PW91 run on Nb8CN5 (space group C222) (remark: doubtful: it includes the strain energy of another functional's geometry) finished: energy of mixing from Nb4N3 and Nb4C3 in the I4/mmm structure = 1.458 meV/atom